Sn2MgGeO4 [Pm] was studied in PBE0 (remark: doubtful: it includes the strain energy of another functional's geometry), where its ΔH_mix relative to MgSn3O4 (Amm2) and MgGe3O4 (Amm2) equals 6.374 meV atom⁻¹.